| crystal | symmetry | method | theoretical gravimetric H2 release capacity [%] |
|---|---|---|---|
| ScIrH6 | R-3m | r2SCAN | 2.49 |